Calculated properties

- Ba5Sn [P4/mmm]: r²SCAN bulk modulus B0 11 GPa
- cubic Rh-Zn compound RhZn7 [Fm-3m, #225]: GGA-PBEsol bulk modulus B0 125 GPa
- rhombohedral Ca-Pd-Ga compound Ca2Pd3Ga [R-3m, #166]: r²SCAN bulk modulus B0 95 GPa
- orthorhombic ordered In0.8Al0.2P0.4Sb0.6 [Imm2, #44]: PET-MAD-S 1.6 (machine-learned potential) bulk modulus B0 53 GPa